Q: What does r2SCAN+D3(BJ) give for Tl₃AlGa₂Se₅Te [Cm]?
A: The density is 6.291 g/cm3, the avg. NN distance rNN is 2.508 Å, the lattice parameter a is 20.29 Å, the unit-cell edge length b is 3.959 Å, the lattice parameter c is 9.570 Å and the lattice angle β of the conventional cell is 116.6 deg.